Calculated properties

- ordered Cs0.6Na0.4Br (I4/mmm, No. 139): PBEsol E_form -1.71 eV/atom
- Pb3Nb2SnO9 (P4mm): PBE (remark: doubtful: it includes the strain energy of another functional's geometry) E_form -1.71 eV/atom
- ordered CdS0.5Se0.5 (Cm, No. 8): PBEsol E_form -0.60 eV/atom
- Sr2Mn2ZnSn3 (I4mm): SevenNet-0 (machine-learned potential) E_form -0.13 eV/atom
- magnesium antimonide (P-3m1, No. 164): AM05 E_form -0.34 eV/atom [observed: formation enthalpy = -300.1 kJ/mol]
- HfZrTiN3 (P3m1): r2SCAN E_form -1.96 eV/atom
- Mg2Co (P6_222, No. 180): SevenNet-l3i5 (machine-learned potential) E_form 0.07 eV/atom
- AgAu4Sb (P-6m2, No. 187): BLYP E_form 0.08 eV/atom
- Janus SnSSe: PBE+D3(BJ) E_form -0.44 eV/atom
- Si2CN4 (Aea2): RPBE (remark: doubtful: it includes the strain energy of another functional's geometry) E_form -0.59 eV/atom
- WNbS2Se2 (P3m1, No. 156): PBE+D3(BJ) E_form -0.88 eV/atom
- RuNi2Al6 (P-3m1): PBE E_form -0.39 eV/atom